DFT results

formula & symmetry & method & remark & ΔE$_{mix}$ vs. C2/c Cs$_3$Au$_2$I and C2/c Cs$_3$Ag$_2$I [meV per atom] \\
\hline
Cs3AgAuI & C2/c & WC & doubtful: it includes the strain energy of another functional's geometry & 1.026 \\
monoclinic Ag$_3$AuCs$_6$I$_2$ & #5 & WC & doubtful: it includes the strain energy of another functional's geometry & 0.655 \\